Simulation summary

## Hf₂TiVO₈ (Pmmm), Sb replacing Hf (site 1 of 2), sublattice concentration 1/6
optB86b-vdW+U+SOC results
density of states within about 0.4 eV of the Fermi level: 0.323 states/eV per atom
net spin moment of the cell: 4.054 μB
largest spin moment on one atom: 1.304 μB
largest orbital moment on one atom, in size: 0.046 μB

## CoNiAs (F-43m), Pd substituting for Co, 1 in 8
HSE12 results
density of states within about 0.4 eV of the Fermi level: 0.354 states/eV per atom

## CoAl2 (P4/mmm), neutral Al vacancy, 24-atom cell
r²SCAN results
density of states within about 0.4 eV of the Fermi level: 0.393 states/eV per atom

## Hf9TiN4 (P-1), middle pair
r²SCAN results
density of states within about 0.4 eV of the Fermi level: 0.524 states/eV per atom
interaction energy of the pair (negative for attraction): -0.079 eV

## Ti₄Rh₃ (R3̄), neutral Rh vacancy defect, 28-site supercell
HSE results
density of states within about 0.4 eV of the Fermi level: 0.636 states/eV per atom

## Pd₅AuAs (P4/mmm)
HSE results
density of states within about 0.4 eV of the Fermi level: 0.350 states/eV per atom

## W₄MoO₁₂ (I4/mmm), neutral O interstitial, 34-site supercell
r2SCAN+D3(BJ) results
density of states within about 0.4 eV of the Fermi level: 0.306 states/eV per atom
spin polarisation near the Fermi level: -12.58 %
largest spin moment on one atom: 1.165 μB

## Hf₂PdAg₃ (P4mm), neutral Hf vacancy defect (next to 9 Ag and 1 Pd), 24-site supercell
r²SCAN results
density of states within about 0.4 eV of the Fermi level: 0.413 states/eV per atom

## Sr₂Au₄AgZn₃ (P4̄m2), neutral Au vacancy defect (site 3 of 3), 30-site supercell
TM results
density of states within about 0.4 eV of the Fermi level: 0.408 states/eV per atom

## NbSn₂Se₅S (Cm)
HSE06+D3(BJ) results
density of states within about 0.4 eV of the Fermi level: 0.178 states/eV per atom
energy of mixing from NbSn2S6 and NbSn2Se6 in the C2/m structure: -0.991 meV/atom

## La₂Pd₄AuAl₃ (P4̄m2)
r2SCAN+SOC results
density of states within about 0.4 eV of the Fermi level: 0.588 states/eV per atom

## La₂CoPdC (P4/mmm)
GGA-PBEsol results
density of states within about 0.4 eV of the Fermi level: 0.550 states/eV per atom

## ordered Sc₂S₀.₅Se₂.₅ (C2/m)
HSE12s results
remark: doubtful: the average over energy may be far from the value at the Fermi level itself, and can even change the other way
density of states within about 0.4 eV of the Fermi level: 0.024 states/eV per atom

## AgCu₂I₄ (I4̄), neutral Cu vacancy defect (site 2 of 2), 35-site supercell
GFN1-xTB (tight binding) results
density of states within about 0.4 eV of the Fermi level: 1.466 states/eV per atom

## orthorhombic tungsten telluride
vdW-DF2 results
density of states within about 0.4 eV of the Fermi level: 0.271 states/eV per atom

## La₃Ir₂ (R3̄), Sr replacing La (10-fold site), dopant: Sr, 11.1%
GGA-PBEsol results
density of states within about 0.4 eV of the Fermi level: 0.691 states/eV per atom